| Crystal | Symmetry | Case | Method | Remark | Result |
|---|---|---|---|---|---|
| amorphous 1:1:4 indium-gallium-zinc oxide | - | O atom (bonded to 1 In and 3 Zn; 2.93 Å from the defect) at an O vacancy holding one H (charge +1; as H on metal; the missing O was bonded to 1 In, 1 Ga and 1 Zn; nearest metals In at 1.8 Å, Zn at 2.5 Å, Ga at 2.6 Å, In at 3.2 Å and Zn at 3.4 Å) | HSE06 on r2SCAN geometries | such values missed their lab check; a learned potential made the glass; the sign means little, as η is near 1 | quadrupole coupling C_Q of ¹⁷O 2.61 MHz |
| 4H-silicon carbide | - | Co-on-Si substitution (CoSi), 4H polytype, charge 0, spin 1/2, on the hexagonal site of Si, about Cs symmetry, nucleus: C with 4 Si at 1.87 to 1.89 Å, 4.76 Å from the atom with the most spin | PBEsol on HSE06 geometries | may be spin-contaminated | isotropic ¹³C hyperfine coupling a 6.97 MHz; axial ¹³C hyperfine coupling b (A∥ = a + 2b) 1.24 MHz; net spin on the atom (in its Voronoi cell) 0.012 electrons |
| the reaction W(CH3)3* → W(CH3)2* + CH3* on Si-terminated tetragonal WSi2(112) | - | - | rev-vdW-DF2 | the saddle has no imaginary mode on a rigid slab; further bonds break past the saddle | W-C distance in the transition state (breaking bond) 2.39 Å; net Bader charge on the adsorbate in the transition state -0.18 e; zero-point correction to the forward barrier 0.01 eV |
| dried a-SiO$_{2}$ with strained, exposed Si atoms and 1.4 free OH groups per nm² | - | Si atom (in C3H9Si; bonded to 3 C, and to O of the surface) of the adsorbed product of the step O-H* + SiMe3(NMe2) → O-SiMe3* + HNMe2, adsorbate coverage of 0.69 per nm² | r2SCAN ΔSCF on r2SCAN+rVV10 geometries | its lab check passed, but had no case like this; one small patch, and a learned potential made the glass; the surface is metastable, as it has a lower form; the product may have lower forms | core-level Si 2p3/2 binding energy (from the vacuum level of the adsorbate-free surface, calibrated to one measured line) 106.34 eV; core-level Si 2p3/2 binding-energy shift (relative to the substrate's own line) -2.47 eV; initial-state part of the Si 2p3/2 shift (relative to the substrate's own line) -2.34 eV; final-state (screening) part of the Si 2p3/2 shift (relative to the substrate's own line) -0.13 eV |
| amorphous InGaZnO4 of low density (4.75 g/cm³) | - | O atom (bonded to 1 In, 1 Ga and 2 Zn; to 1 Ga and 2 Zn without the defect; 2.93 Å from the defect) at interstitial H (charge -1; as H on metal; nearest metals Ga at 1.5 Å, Ga at 3.6 Å, Ga at 3.6 Å and Zn at 3.9 Å) | HSE06 on r2SCAN geometries | such values missed their lab check; a learned potential made the glass; usually not the lowest form at this charge; the sign means little, as η is near 1 | quadrupole coupling C_Q of ¹⁷O 2.88 MHz |
| Ru monomer at an A step (square microfacet) on Ru(0001), with Ta at every third edge site | - | - | transition-state theory on r2SCAN+rVV10 with PBEsol's prefactor | this method missed its lab check on barriers; the program warned about an electronic state; the slab's magnetism may be an artefact; the added element's arrangement is assumed | rate per path of hopping on the terrace (25 °C) 24000 s⁻¹; rate per path of hopping on the terrace (100 °C) 1.1e+06 s⁻¹; rate per path of hopping on the terrace (250 °C) 7.7e+07 s⁻¹; rate per path of hopping on the terrace (400 °C) 8.4e+08 s⁻¹ |
| amorphous In-Ga-Zn oxide (In:Ga:Zn = 4:1:1) | - | O atom (neighbours Ga at 1.90 Å (which has 6 O), Zn at 1.96 Å (5 O), In at 2.02 Å (5 O); 3.18 Å from the defect) at an O vacancy (charge +2; the missing O was bonded to 3 In and 1 Zn; nearest metals In at 2.4 Å, In at 2.6 Å, Zn at 2.6 Å, In at 2.7 Å and In at 3.3 Å) | r2SCAN with half a core hole | such values missed their lab check; a learned potential made the glass | shift of the onset of the O K-edge absorption (relative to the same atom without the defect) -0.82 eV; shift of the centroid of the O K-edge absorption (relative to the same atom without the defect) 0.80 eV |
| bare Mo(110) | - | inhibitor layer of bis(dimethylamino)dimethylsilane (bound by SiMe2(NMe2)2 → SiC6H17N2* + ½ H2), 1.54 nm² cell | RPBE//r2SCAN+rVV10 | r2SCAN+rVV10 missed its lab check on layers' densities and losses; its electronic state is in doubt; the full layer is bonded otherwise than a lone molecule | reaction energy per added molecule (from 2 to 2.6 per nm²) 3.35 eV |
| SiMe3Cl adsorbed on bare rutile SnO2(110) | - | adsorbed without dissociation, 0.78/nm² | rev-vdW-DF2//r2SCAN+rVV10 | not checked against measurements; depends on the slab's thickness; at best metastable, as a reacted form is lower in r2SCAN+rVV10 | adsorption energy (negative if bound) -1.05 eV |
| single N-for-O substitution in an amorphous oxide with cation composition In:Ga:Zn = 1:2:1 | - | 3-fold O site, pre-defect distances 1.85/1.86 Å to Ga and 2.22 Å to In | DD-PBE0 | a learned potential made the glass; not checked against measurements, and a related check on crystals missed; a single hole may be bound too weakly; one site in one model; includes a lasting rearrangement of the glass | transition level below conduction band (+1/0) 1.58 eV; transition level below conduction band (0/-1) 1.30 eV; transition level above valence band (+1/0) 2.26 eV; transition level above valence band (0/-1) 2.54 eV |
| (110) facet of CsCl-type RuAl after random addition of 0.25 ML of native atoms at crystal lattice positions | - | 2-sample average, 101 Å² lateral cell | DFT-r2SCAN | not checked against measurements | fraction of reflected electrons that keep their in-plane wavevector 0.45; fraction of electrons reflected into another band 0.40 |
| gas-phase dissociative electron attachment e⁻ + InF3(NHMe2) → InF2(NHMe2) + F⁻ | - | - | PBE0-D3(BJ)//ωB97X-D3(BJ) | not checked against measurements | thermochemical threshold energy at 0 K 1.45 eV |
| wurtzite AlN with Zn on 4.17% of the cation sites and V on 2.08% of the cation sites | - | stress-free, one quasi-random Al45Zn2VN48 cell | DFT (LDA) | - | longitudinal sound speed along c at open circuit 10.52 km/s |
| bare Cu(111) versus amorphous SiO2 with 4.1 OH per nm² | - | initial uptake of HfCl4 after the inhibitor pivalic acid (100 Pa; a full layer wherever it stays), precursor at 10 Pa | transition-state theory on r2SCAN+rVV10 (no better than guessing on published processes) | this method missed its lab check on sticking probabilities; first steps on ideal surfaces, not a film's selectivity; one patch of a glass that a learned potential made; the limits are for a further step that takes 1 s or no time; the slab has a lower form; this approach missed its lab check on selectivity; uptake on Cu(111) is rough; uptake on SiO2 may be too low | lower limit of log10 of the uptake rate on Cu(111) over that on SiO2 (150 °C) -12.0; lower limit of log10 of the uptake rate on Cu(111) over that on SiO2 (250 °C) -10.2; upper limit of log10 of the uptake rate on Cu(111) over that on SiO2 (150 °C) -6.4; upper limit of log10 of the uptake rate on Cu(111) over that on SiO2 (250 °C) -5.4 |
| bond scission of adsorbed CH$_{3}$OH that gives CH$_{3}$* and OH* on the Si-terminated (111) surface of NiSi$_{2}$ | - | - | rev-vdW-DF2 | this method missed its lab check | activation barrier from the adsorbed reactant 0.87 eV; energy of the transition state relative to the gas-phase reactant 0.39 eV |
| chlorinated m-HfO$_{2}$($\bar{1}$11) (2.3 terminal Cl/nm², 6.9 bridging Cl/nm²) | - | reaction Cl* + SiMe3(NMe2) → NMe2* + SiMe3Cl (SiMe3(NMe2) = (dimethylamino)trimethylsilane), lateral cell area: 1.31 nm² | r2SCAN+rVV10 | includes the strain of a crowded layer | Si-Cl distance at the transition state (a bond that the reaction forms) 2.29 Å; N-Hf distance at the transition state (a bond that the reaction forms) 2.29 Å; Si-N distance at the transition state (a bond that the reaction breaks) 2.43 Å; Cl-Hf distance at the transition state (a bond that the reaction breaks) 2.65 Å; lower bound on the transition state's imaginary frequency 136 cm-1; zero-point correction to the transition-state energy (relative to the separated reactants) 0.11 eV |
| the gas-phase addition MoOCl4 + SiH2Cl2 → Mo(SiH2ClO)Cl5 | - | - | transition-state theory with Eckart tunneling on ωB97M-V//ωB97X-D3(BJ) | not checked against measurements; may be far slower at low pressure | log10 of the reaction probability per collision (100 °C, high-pressure limit) -22.4; log10 of the reaction probability per collision (200 °C, high-pressure limit) -18.9; log10 of the reaction probability per collision (300 °C, high-pressure limit) -16.6; log10 of the reaction probability per collision (400 °C, high-pressure limit) -15.0 |
| zinc-blende phase of Al$_{0.75}$Sc$_{0.25}$N in which zinc substitution for 6.25% of the cations is compensated by vacancies on 2.08% of the nitrogen sublattice | - | stress-free, Al$_{33}$Sc$_{12}$Zn$_{3}$N$_{47}$ SQS supercell, one configuration | r2SCAN+rVV10 | - | mean Bader charge of Al 2.48 e; mean Bader charge of Sc 1.85 e; mean Bader charge of Zn 0.92 e; mean Bader charge of N -2.28 e |
| [SnCl(OH)$_{4}$(H$_{2}$O)]− in water | - | singlet octahedral complex | ωB97M-V/SMD//B3LYP-D4 with no outer waters | - | intrinsic atomic orbital charge on Sn 1.83 e; intrinsic atomic orbital charge on the Cl ligand -0.57 e; mean intrinsic atomic orbital charge per hydroxide ligand -0.60 e; intrinsic atomic orbital charge on the water ligand 0.14 e; intrinsic atomic orbital charge on the most positive H 0.431 e |
| reaction [Co(HO$_{2}$)(H$_{2}$O)$_{5}$]⁺(aq) ⇌ [Co(HO$_{2}$)(OH)(H$_{2}$O)$_{4}$](aq) + H⁺(aq) | - | ligand, in any protonation state: peroxide | r2SCAN-D4/SMD//B3LYP-D4 with no outer waters and a literature proton hydration energy | the same calculation in ωB97M-V/SMD missed its lab check; the method's mean absolute error on like measurements is 4.0 log units | pKa at 25 °C 11.2 |
| an isolated pair of neutral In and Pb atoms | - | lowest electronic state found, relative to the separate atoms | scalar-relativistic LDA | not checked against measurements | interaction energy (0.9 Å apart) 538.0 eV; interaction energy (1 Å apart) 342.6 eV; interaction energy (1.1 Å apart) 220.3 eV |
| a-SiCN:H (39 at.% H, Si$_{36}$N$_{22}$C$_{28}$H$_{54}$) | - | reaction Si-H + HBr → Si-Br + H2 of one molecule with one Si-H bond, one representative 1.47 Å bond, attacked Si coordinated by 1 H and 3 N, leaving H by 1 Si | PBE0-D3(BJ) on r2SCAN+rVV10 geometries | the glass is a bond-switching model | calculated gap of the cell at Γ (before the molecule comes) 5.49 eV; calculated gap of the cell at Γ (with the molecule beside it, before it reacts) 5.54 eV; calculated gap of the cell at Γ (at the transition state) 4.75 eV; calculated gap of the cell at Γ (in the product) 5.52 eV |
| Zn$_{3}$Y | Pnma | r²SCAN meta-GGA geometry, axes labelled c, a, b from longest to shortest | LAK | - | product ρλ of resistivity and mean free path (constant mean free path, along a) 16.2 ×10⁻¹⁶ Ω m²; product ρλ of resistivity and mean free path (constant mean free path, along b) 14.3 ×10⁻¹⁶ Ω m²; product ρλ of resistivity and mean free path (constant mean free path, along c) 24.8 ×10⁻¹⁶ Ω m²; product ρλ of resistivity and mean free path (constant mean free path, from the conductivity's mean over directions) 17.4 ×10⁻¹⁶ Ω m² |
| a free-standing (101) film of 8 cation layers cut from polar orthorhombic (Pca21) ZrO2 | - | polar axis c, at +3% biaxial strain, bare | r2SCAN+rVV10 | not checked against measurements; it may have no barrier to the lower form; only metastable | spacing between cation layers 7 and 8 (counted from the polarization's positive face) 1.611 Å |